formula	case	theory	remark	ΔBE(In 3d) relative to the In mean in the defect-free film [eV]
amorphous InGaZnO4 (cooled at 270 K/ps)	In atom (neighbours O at 2.01, 2.13, 2.15 and 2.20 Å; H at 1.88 Å; nearest metal Ga at 3.07 Å; 1.88 Å from the defect) at an O vacancy holding one H (charge -1; as H on metal; the missing O was bonded to 2 In and 1 Zn; nearest metals In at 1.9 Å, In at 2.0 Å, In at 2.6 Å, Ga at 3.2 Å and Ga at 3.3 Å)	r²SCAN ΔSCF	not checked against measurements; a learned potential made the glass; metals trap two of the electrons, and in HSE06 such forms are almost never as stable as charge +1; includes a lasting rearrangement of the glass; without the cell's charged background, about 0.2 eV higher per unit of positive charge	0.06